low-cristobalite SiO2(101) carrying 4.9 single (Q³) SiOH groups per 100 Å², reaction O-H* + SiMe3(NHSiMe3) + H2O → O-SiMe3* + SiMe3(NH2) + H2O (first ligand exchange), 1.63 nm² supercell / r²SCAN+rVV10 (remark: this method missed its lab check on barriers; a lower path may exist) / barrier height ΔE‡ referenced to the adsorbed reactant state 0.92 eV / energy of the transition state with respect to the infinitely separated reactants -0.68 eV / E(TS) − E(adsorbed products) 1.67 eV / effective barrier with desorption included (largest climb from any state to a later one along the reaction path) 1.60 eV